Simulation summary

r2SCAN+rVV10 run on amorphous HfO2 surface with an OH density of 6.7 nm⁻², tetrakis(ethylmethylamido)hafnium adsorbed on a full inhibitor layer of butanethiol (bound by BuSH + OH* → C4H9S* + H2O; 3.3 per nm²), slab cell with a surface area of 1.19 nm² (remark: one patch of a glass that a learned potential made) finished: shortest distance from the molecule's N to an inhibitor's H = 2.48 Å, height of the precursor's Hf above the undisturbed layer's top heavy atom = 1.8 Å, net Bader charge of the adsorbed molecule = 0.01 e
r2SCAN+rVV10 run on clean W(110) surface, tetrakis(dimethylamido)molybdenum adsorbed on a full inhibitor layer of acetylacetone (enol) (bound by Hacac → C5H7O2* + ½ H2; 2.7 per nm²), slab cell with a surface area of 1.48 nm² finished: shortest distance from the molecule's N to an inhibitor's H = 2.51 Å, height of the precursor's Mo above the undisturbed layer's top heavy atom = 3.9 Å, net Bader charge of the adsorbed molecule = 0.21 e